Calculated properties

the reaction cyclo[CH2CH2CH2CH2CH2]* → cyclo[CH2CH2CH2CH2CH]* + H* on Ir(100) by harmonic transition-state theory on rev-vdW-DF2 (remark: this method missed its lab check on barriers) => 200 °C forward rate constant, log10(k/s⁻¹) 9.4, 300 °C forward rate constant, log10(k/s⁻¹) 10.0, 400 °C forward rate constant, log10(k/s⁻¹) 10.5, log10 kb (s⁻¹ per site, unit coverages) at 300 °C 6.0, log10 of the reactive sticking probability at 300 °C -0.3
EtOH adsorbed on hydroxylated monoclinic ZrO2(-111), with 2.3 terminal OH, 2.3 bridging OH and 2.3 H2O per nm², coverage 0.75 per nm², intact by r2SCAN+rVV10 => shortest bond length between an O atom of the adsorbate and an Zr atom of the surface 2.31 Å, maximum adsorption-induced C–O bond length change 0.013 Å, maximum adsorption-induced O–H bond length change 0.011 Å
sphalerite zinc telluride, Mn interstitial (Mn_{i}) by r2SCAN+rVV10 with HSE06 band edges (remark: a lower state may be missing) => upper limit of the stable charge-state range 2 e
anatase titanium dioxide, Au interstitial (Au_{i}), in the lowest form on its migration path by DFT-HSE06 (remark: not checked against measurements) => lowest principal elastic dipole moment at charge +3 and EF = Ev (positive sign: defect expands the lattice) 15.6 eV, intermediate principal value of the force dipole tensor (elastic dipole, positive for dilation of the crystal) in the +3 charge state, EF at the valence band top 22.9 eV, largest principal value of the elastic dipole tensor in charge state +3 with the Fermi level at the VBM (positive for lattice expansion) 22.9 eV